crystal & space group & system & functional & remark & surface energy [J/m2] & lab value \\
\hline
Au4Cu & I4/m & (100) surface, 9.6 Å film & r2SCAN & doubtful: it includes the strain energy of another functional's geometry & 1.21 & Cu0.2Au0.8 (alloy): mean surface energy 1.14 J/m² (1123 K) \\